Computed values

r²SCAN ΔSCF on r²SCAN+rVV10 geometries run on clean Cu(111) surface, Cl atom (in ClO2W; bonded to W) of reacted WO2Cl2 (split into ClO2W (on Cu) and Cl (on Cu)), surface coverage 1.14 nm⁻² (remark: not checked against measurements; other products may be lower) finished: BE(Cl 2p3/2) + Φ(adsorbate-free surface) − BE(Cl 2p3/2, Cl bonded to W in WO2Cl2 gas) = -3.05 eV, Cl 2p3/2 BE shift, initial-state part (adsorbate-free surface WF added, reference: Cl bonded to W in gas-phase WO2Cl2) = -0.54 eV, electronic relaxation part of the work-function-corrected chlorine 2p3/2 XPS shift vs. Cl attached to W in WO2Cl2 vapour (Φ of the adsorbate-free surface added) = -2.51 eV
PBEsol ΔSCF on r²SCAN+rVV10 geometries run on bare GaN(10-10), Cl atom (in Cl3Si; bonded to Si, and to Ga of the surface) of reacted SiCl4 (split into Cl3Si (on Ga and N) and Cl (on Ga)), coverage 1.01 per nm² (remark: not checked against measurements; other products may be lower) finished: Cl 2p3/2 XPS chemical shift referenced to the Cl atom bonded to Si in the free SiCl4 molecule = -1.31 eV
r²SCAN ΔSCF on r²SCAN+rVV10 geometries run on hydroxylated monoclinic ZrO2(-111), with 4.5 bridging OH per nm², Cl atom (bonded to Al) of intact adsorbed AlCl3, coverage 0.75 per nm² (remark: not checked against measurements; a bond of the surface opens) finished: Cl 2p3/2 XPS chemical shift referenced to the Cl atom bonded to Al in the free AlCl3 molecule = -3.77 eV, initial-state term of ΔEB(Cl 2p3/2) relative to Cl attached to Al in AlCl3 gas = -2.63 eV, final-state contribution to the Cl 2p3/2 core-level shift relative to Cl bonded to Al in gas-phase AlCl3 = -1.14 eV
r²SCAN ΔSCF on r²SCAN+rVV10 geometries run on Ru(0001) with a quarter monolayer of atomic oxygen adsorbed at hcp hollows in a (2×2) arrangement, Cl atom (bonded to 3 Ru of the surface; one of 2 alike) of reacted SiMeCl3 (split into CH3ClSi (on O and Ru) and 2 × Cl (on Ru)), surface coverage 0.99 nm⁻² (remark: not checked against measurements; other products may be lower) finished: core-level Cl 2p3/2 binding-energy shift (relative to Cl bonded to Si in gaseous SiMeCl3, after adding the adsorbate-free surface's work function) = -2.60 eV, initial-state part of the Cl 2p3/2 shift (relative to Cl bonded to Si in gaseous SiMeCl3, after adding the adsorbate-free surface's work function) = 0.87 eV, final-state (screening) part of the Cl 2p3/2 shift (relative to Cl bonded to Si in gaseous SiMeCl3, after adding the adsorbate-free surface's work function) = -3.47 eV
PBEsol ΔSCF on r²SCAN+rVV10 geometries run on TiO2(001) (anatase, hydroxylated, terminal OH at 4.7 nm⁻²), Cl atom (in Cl3Zr; bonded to Zr; accepting an H bond from O; one of 3 alike) of the adsorbed product of the step O-H* + ZrCl4 → O-ZrCl3* + HCl, surface coverage 0.78 nm⁻² (remark: not checked against measurements; the real surface's full reconstruction is left out; the product may have lower forms) finished: Cl 2p3/2 XPS chemical shift referenced to the Cl atom bonded to Zr in the free ZrCl4 molecule = -1.85 eV
PBEsol ΔSCF on r²SCAN+rVV10 geometries run on Si3N4(0001) (β phase, NH2: 6.0 nm⁻², NH: 6.0 nm⁻²), Cl atom (in Cl3H5HfN3Ti; bonded to Ti; one of 2 alike) of the adsorbed product of the step Hf-N-H* + TiCl4 → Hf-N-TiCl3* + HCl (earlier: HfCl4 binds at N-H and loses Cl as HCl, then NH3 replaces the grafted group's Cl with NH2, releasing HCl (three times)), surface coverage 0.67 nm⁻² (remark: not checked against measurements; the product may have lower forms) finished: Cl 2p3/2 XPS chemical shift referenced to the Cl atom bonded to Ti in the free TiCl4 molecule = -4.23 eV
r²SCAN ΔSCF on r²SCAN+rVV10 geometries run on hydroxylated hexagonal La2O3(0001) (10.0 OH/nm²), Cl atom (in Cl3Zr; bonded to Zr, and to La of the surface; accepting 2 H bonds from O; one of 2 alike) of the adsorbed product of the step O-H* + ZrCl4 → O-ZrCl3* + HCl, surface coverage 0.83 nm⁻² (remark: not checked against measurements; one of several forms of this termination; the surface is metastable, as it has a lower form; the product may have lower forms; a little less sure, as it converged slowly) finished: Cl 2p3/2 XPS chemical shift referenced to the Cl atom bonded to Zr in the free ZrCl4 molecule = -3.75 eV, final-state contribution to the Cl 2p3/2 core-level shift relative to Cl bonded to Zr in gas-phase ZrCl4 = -1.02 eV
r²SCAN ΔSCF on r²SCAN+rVV10 geometries run on F-terminated amorphous Al2O3 (7.2 F nm⁻²), Cl atom (bonded to Ta, and to Al of the surface; Cl-Ta 2.72 Å, Cl-surface Al 2.31 Å) of intact adsorbed TaCl5, surface coverage 0.90 nm⁻² (remark: not checked against measurements; one small patch, and a learned potential made the glass; the surface is metastable, as it has a lower form; a bond of the surface opens) finished: Cl 2p3/2 core-electron binding-energy shift relative to molecular TaCl5 in the gas phase, Cl bound to Ta, mean over 5 atoms = -0.62 eV, initial-state term of the Cl 2p3/2 core-level binding-energy shift relative to Cl with an Ta neighbour in gaseous TaCl5, averaged over 5 such atoms = 0.08 eV, final-state relaxation contribution to the Cl 2p3/2 core-level binding-energy shift vs. gaseous TaCl5 (Cl bonded to Ta, mean over 5 such atoms) = -0.70 eV
HSE06 ΔSCF on r²SCAN+rVV10 geometries run on bare Ge(100) in the p(2×2) buckled-dimer reconstruction, Cl atom (bonded to Ge of the surface; one of 2 alike) of the adsorbed product of the step MoO2Cl* → MoO2* + Cl* (earlier: MoO2Cl2 dissociates at its bond to Cl), surface coverage 0.78 nm⁻² (remark: not checked against measurements; the product may have lower forms) finished: Cl 2p3/2 XPS chemical shift referenced to the Cl atom bonded to Mo in the free MoO2Cl2 molecule = -3.56 eV
PBEsol ΔSCF on r²SCAN+rVV10 geometries run on hydroxylated (-111) face of monoclinic-phase HfO2 bearing 2.3 terminal and 2.3 bridging OH groups per square nanometer, Cl atom (bonded to In) of intact adsorbed InCl3, surface coverage 0.76 nm⁻² (remark: not checked against measurements) finished: Cl 2p3/2 XPS chemical shift referenced to the Cl atom bonded to In in the free InCl3 molecule = -2.52 eV
PBEsol ΔSCF on r²SCAN+rVV10 geometries run on hydroxylated wurtzite ZnO(0001), with 5.6 bridging OH per nm², Cl atom (bonded to Zn of the surface) of reacted Si2Cl6 (split into Cl5Si2 (on O) and Cl (on Zn)), coverage 0.92 per nm² (remark: not checked against measurements; the slab has an unscreened polarization field; other products may be lower) finished: Cl 2p3/2 XPS chemical shift referenced to the Cl atom bonded to Si in the free Si2Cl6 molecule = -4.86 eV
HSE06 ΔSCF on r²SCAN+rVV10 geometries run on AlN(0001), with OH on three in four of the top Al atoms and H2O on the rest, Cl atom (bonded to Mo; one of 2 alike) of intact adsorbed MoO2Cl2, coverage 1.00 per nm² (remark: not checked against measurements; the slab has an unscreened polarization field; the surface is metastable, as it has a lower form; less sure, as electrons probably drifted into a level that the hole pulls down) finished: Cl 2p3/2 XPS chemical shift referenced to the Cl atom bonded to Mo in the free MoO2Cl2 molecule = -2.67 eV